Simulation summary

When Mn at the La position in A-type La2O3 (charge -1, spin 5/2, about C3v symmetry, nucleus: La with 7 O at 2.39 to 2.73 Å, 5.83 Å from the atom with the most spin, mean of 3 alike) is calculated with PBEsol on HSE06 geometries (remark: hardly checked against measurements for such a metal; the isotropic part lacks core polarization), the A_iso(¹³⁹La) is 0.56 MHz and the anisotropic ¹³⁹La hyperfine coupling constant b (A∥ = a + 2b) is 0.14 MHz.